With DFT-r2SCAN, we obtain for monoclinic Sc2Ga3AlN6 (space group C2/m) an electron effective mass of 0.60 m₀.

With DFT-HSE06, we obtain for orthorhombic PbCd4Te5(100) (space group Imm2) (d_slab = 6.9 Å) an average distance from each atom to its closest neighbor of 2.844 Å, a vertical distance between the film's topmost and bottommost nuclei of 5.301 Å and a min. internuclear distance of 2.805 Å.

With DFT-r2SCAN, we obtain for the neutral Pd_{i} defect in orthorhombic Rb2PdF3Cl (space group Amm2) (28-atom supercell, referenced to the pure elements) a formation enthalpy of 1.78 eV.

With DFT-HSE06, we obtain for the neutral Au_{Cu} defect in hexagonal BaAuCu (space group P-6m2) (24-atom supercell, referenced to the pure elements) (remark: doubtful: it includes the strain energy of another functional's geometry) a formation enthalpy of -0.75 eV.

Calculations on a neutral As-on-Nb antisite (site 2 of 2) in Nb4AlC2As (space group P-6m2) (32-atom cell) with rev-vdW-DF2 yield a DOS near EF (about ±0.4 eV) of 0.400 states/eV per atom.

With DFT-r2SCAN, we obtain for tetragonal HfZr2Zn3(110) (space group P4/mmm) (d_slab = 7.0 Å) a DOS near EF (about ±0.2 eV) of 0.988 states/eV per atom.

With GW (G0W0@r2SCAN), we obtain for monoclinic ZrMoWO8 (space group Cm) a photon energy at which the absorption coefficient reaches 10 μm⁻¹ of 5.055 eV, an optical reflectance for 589 nm light of 11.66 %, a real refractive index (589 nm) of 2.037, an imaginary refractive index (589 nm) of 0.000, a real refractive index (193 nm) of 2.417 and an imaginary refractive index (193 nm) of 1.234.

Calculations on the In_{Hf} defect in tetragonal HfSnO4 (space group I-4m2) (substituted fraction x = 1/5) with WC yield a net spin magnetisation per cell of 1 μB and a largest atomic spin magnetic moment of 0.173 μB.

With DFT-r2SCAN, we obtain for a neutral Mg vacancy (site 5 of 5) in Mg15Sb (space group P-6m2) (48-atom cell) a DOS near EF (about ±0.4 eV) of 0.374 states/eV per atom.

With DFT-HSE06, we obtain for the neutral Cs_{Rb} defect (site 2 of 2) in rhombohedral CsRb2YI6 (space group R3) (30 atoms per supercell) a computed maximum gap around the Fermi energy of 4.609 eV and a computed ε(lowest unoccupied) − ε(highest occupied) of 4.609 eV.

Calculations on the neutral O_{i} defect in triclinic Pt2Au13 (space group P-1) (30 atoms per supercell) with HISS yield a DOS near EF (about ±0.4 eV) of 0.235 states/eV per atom.

Calculations on Nb4Ir3Rh (space group Pmmm) with DFT-r2SCAN yield a DOS near EF (about ±0.4 eV) of 0.780 states/eV per atom.